First-principles data

formula & symmetry & system & functional & remark & emission peak energy for radiative electron capture in charge state +4 [eV] \\
\hline
HfZrO4 & P21 & interstitial C, an ordered alloy & r²SCAN with HSE06 band edges & a lower state may be missing; an unsure finite-size correction; such peaks were too low in GaN & 1.34 \\